Calculated properties

non-crystalline Al2O3 with 7.2 surface OH groups per square nanometer, aniline adsorbed, supercell area of 1.11 nm² by r²SCAN+rVV10 (remark: one patch of a glass that a learned potential made; the slab has a lower form) => shortest N–Al distance between the molecule and the surface (N in the molecule, Al in the surface) 2.10 Å, max. Δd/d0 of the molecule's N-C bonds on adsorption 3 %, net Bader charge on the adsorbed molecule 0.04 e